Calculated properties

Within PBE0-D3(BJ) on r2SCAN+rVV10 geometries, one HF molecule in Si27C18O45H54 model of porous organosilicate glass (SiCOH) with two methyls for every three silicon atoms (diffusion bottleneck in a single cell, its center 2.56 Å from the closest atom of the guest-free glass, closest contact d(H···H) = 1.92 Å) (remark: not checked against measurements; the glass is a bond-switching model; a lower path may be missing) is found to have an activation energy of permeability (peak of the lowest-barrier path across the glass, gas-phase reference) of -0.17 eV and a migration barrier from the lowest-energy site to the highest saddle point on the most favorable path through the glass of 0.33 eV.
One N2 molecule in glassy Ta2O5 was studied in r2SCAN+rVV10 (remark: not checked against measurements; a learned potential made the glass; in some cells a lower path may be missing, or what the saddle joins is unconfirmed, or the top is approximate, as no saddle converged), where its median of ETS − E_gas for permeation over 5 cells (TS: highest point of the easiest path through the glass, gas: free-gas reference state) equals 2.58 eV, its median ZPE-corrected permeation barrier over 5 cells, from the free gas to the highest point of the easiest path through the amorphous network equals 2.65 eV, its diffusion energy barrier ΔE_diff (top of the easiest pathway through the glass, with the lowest-energy site as zero), median value for 5 cells equals 2.47 eV and its ZPVE-corrected diffusion energy barrier (top of the easiest percolation path through the glass, lowest-energy site taken as zero, median over 5 cells) equals 2.47 eV.